SbBN₂ [No. 187] by DFT (PBE) → DOS within ~0.2 eV of EF 0.518 states/eV per atom, Fermi velocity averaged over the Fermi surface 5.404 10⁵ m/s
Mo₂WNb₂ [No. 166], (0001) in-plane biaxial strain of -2% by DFT (r2SCAN) → DOS within ~0.2 eV of EF 0.497 states/eV per atom, mean in-plane stress (negative in compression) -5.907 GPa
Ti6SnSb [P-6m2], at 7.5 GPa by DFT (LDA) → DOS within ~0.2 eV of EF 1.103 states/eV per atom
wurtzite MnTe [P63mc], at 3 GPa by DFT (PBE) (remark: doubtful) → DOS within ~0.2 eV of EF 0.386 states/eV per atom, spin polarization near EF -46.31 %
beta′-ZnAg [No. 221] by DFT (LDA) → DOS within ~0.2 eV of EF 0.251 states/eV per atom, Fermi velocity averaged over the Fermi surface 14.03 10⁵ m/s
B2 CoFe by DFT (LDA) → DOS within ~0.2 eV of EF 0.830 states/eV per atom, spin polarization near EF -69.14 %, largest atomic spin magnetic moment 2.572 μ_B; vs expt.: ordered moment 2.9 μB (for Fe, ordered alloy, neutron diffraction and magnetometer)
NiW2 [Fm-3m] by RPBE → DOS within ~0.2 eV of EF 1.326 states/eV per atom
SnTaS₃Se [No. 156] by PBE+D3(BJ) → DOS within ~0.2 eV of EF 0.434 states/eV per atom